Computed values

Task: estimate the PBEsol result for orthorhombic VIrO4 (Cmmm).
Answer: net magnetic moment μ 0.1 Bohr magnetons per atom